First-principles data

compound, symmetry, method, result
LiCuS, No. 129, HSE06, calculated lowest direct bandgap 2.51 eV
Rh4CdSbAs2, No. 123, PBE, net magnetization 0.00 μ_B/atom
CaLaAlO4, No. 107, HSE06, cell volume per atom 12.0 Å3/atom
Sr2NiTaO6, No. 148, r2SCAN+U, largest site-resolved magnetic moment 1.66 μ_B; saturation magnetisation μ_0M_s 0.10 T; ferromagnetic stabilization energy relative to the lowest competing magnetic order 9 meV per magnetic atom
Co3Te8, No. 148, r²SCAN, mass per unit volume 7.70 g/cc; energy relative to the most stable decomposition products 39 meV atom⁻¹; cohesive energy 3.04 eV per atom; D(EF) 0.18 per eV per atom
ScNiAs, No. 216, r²SCAN, net magnetization 0.00 μ_B/atom
M'-type LuTaO4, -, PBEsol, net magnetization 0.00 μ_B/atom
GdPt2In, No. 194, r²SCAN, E_form -1.03 eV per atom